Computed values

Compound	Case	Functional	Lattice constant a [angstrom]	b lattice parameter [angstrom]	Nearest-neighbor distance averaged over all atoms [angstrom]	z_max − z_min of the atomic positions [angstrom]	Smallest first-neighbour distance of sulfur [angstrom]	Longest S bond length in the first coordination shell [angstrom]
TiPtSTe3	sheet	GGA-PBEsol	3.679	6.183	2.531	3.441	2.360	2.479